Simulation summary

## Cu$_{2}$Ag$_{2}$Co$_{3}$ (space group I4mm), (100) surface, slab thickness = 6.6 Å
GGA-PBEsol results
mean nearest-neighbour distance: 2.416 Å
slab thickness between the outermost nuclei: 5.741 Å
minimum interatomic distance: 2.144 Å